Computed values

formula	system	functional	remark	E_seg (layer 6 → layer 3), negative if favorable [eV]	segregation energy from the sixth to the fourth atomic layer, negative if favourable [eV]
adsorbate-free GaP(110)	neutral O atom on P's site, 1.25 nm² cell	RPBE//r2SCAN+rVV10	r2SCAN+rVV10 missed its lab check; includes a rearrangement of the surface	-0.07	-0.13